Simulation summary

crystal	symmetry	method	density of states within about 0.2 eV of the Fermi energy [states/eV per atom]
Bi2 Ga2 S5	P-3m1, no. 164	LDA	0.179